formula, symmetry, method, energy of mixing from TiSi2 and TiGe2 in the Fddd structure [meV/atom]
Ti2Si3Ge, C2, PET-MAD-S 1.6 (machine-learned potential), 18.85